* SiSn (space group P63/mmc): PET-MAD-S 1.6 (machine-learned potential) energy relative to the P-3m1 structure 288.8 meV/atom
* zinc-blende SiGe: revPBE energy relative to the P-3m1 structure -3.24 meV/atom
* Na2NiO2 (space group P21/m, #11): SevenNet-l3i5 (machine-learned potential) energy relative to the P-3m1 structure -102.7 meV/atom
* Li2AgF3 (space group C2/m, #12): DFT-PBE energy relative to the P-3m1 structure 59.64 meV/atom
* TiTa (space group R-3m): PET-OMAD-S (machine-learned potential) energy relative to the P-3m1 structure 5.76 meV/atom
* SbTe (space group P63/mmc, #194), starting from the NiAs-type structure: LDA (VWN) (remark: doubtful: it includes the strain energy of another functional's geometry) energy relative to the P-3m1 structure 168.7 meV/atom
* BiTe (space group Fm-3m): GFN1-xTB (tight binding) energy relative to the P-3m1 structure 172.6 meV/atom
* lanthanum oxide (La2O3) (space group P6/mmm, #191), initial structure: P321: DFT-PBEsol energy relative to the P-3m1 structure 248.7 meV/atom
* zinc-blende copper(I) iodide: DFT (LDA) energy relative to the P-3m1 structure 43.11 meV/atom
* SnSi2 (space group P6/mmm, #191): DFT-PBE (remark: doubtful: it includes the strain energy of another functional's geometry) energy relative to the P-3m1 structure 232.9 meV/atom
* RhCo (space group R-3m): PET-OMat-S (machine-learned potential) energy relative to the P-3m1 structure 1.77 meV/atom
* CdMnTe2 (space group I-42d, #122): DFT-PBEsol (remark: not the ground state; doubtful: it includes the strain energy of another functional's geometry) energy relative to the P-3m1 structure -44.91 meV/atom